compound  case  functional  remark  ΔG_TS1 relative to the sum of the isolated reactants (Si–O bond making, T = 25 °C) [kJ/mol]
H2SO4-mediated Si–O bond hydrolysis in Si(OH)3–OSi(OH)3 (SiO2 cluster model) in water  reactants plus 3 explicit H2O, preformed etchant complex conc. 1 M, associative mechanism  ωB97M-V/SMD//B3LYP-D4  this method missed its lab check; in ωB97M-V/SMD it lies below a neighboring minimum, so is no barrier from that side  54.0